Calculations on ClO4RuSr (P-1, No. 2) with r2SCAN yield an electron mass (at 3° from a) of 3.4 m_e, an electron mass (at 16° from [01−1]) of 8.9 m_e and an electron mass (at 22° from [011]) of 28 m_e.

With r2SCAN+U, we obtain for O12V5 (C2, No. 5) an electron mass (at 6° from a) of 4.6 m_e, an electron mass (along b) of 5.2 m_e and an electron mass (at 6° from the normal to the ab plane) of 10 m_e.